- VSnS$_{4}$ (space group P$\bar{3}$m1, No. 164), +2% uniaxial strain along [1-100]: PBE+D3(BJ) DOS within ~0.2 eV of E$_{F}$ 0.342 states/eV per atom, spin polarisation of the electronic states near the Fermi level 88.15 %, maximum local spin moment 1.140 Bohr magnetons, strain energy 2.868 meV atom⁻¹, axial stress under uniaxial loading (tensile positive) 2.228 GPa
- ZrSnS2Se2, sheet, +2.4% biaxial strain in its plane: WC DOS within ~0.2 eV of E$_{F}$ 0.186 states/eV per atom
- LuTaS$_{2}$Se$_{2}$ (space group Pm, No. 6), on the lattice of InTaS2Se2: PBE+D3(BJ) (remark: doubtful) DOS within ~0.2 eV of E$_{F}$ 0.122 states/eV per atom
- La$_{2}$FeAlO$_{6}$ (space group Fm$\bar{3}$m, No. 225), at 3 GPa: LAK (remark: doubtful: the run may have ended in a false, metastable or unconverged electronic or spin state) DOS within ~0.2 eV of E$_{F}$ 0.711 states/eV per atom, spin polarisation of the electronic states near the Fermi level -50.59 %, maximum local spin moment 2.211 Bohr magnetons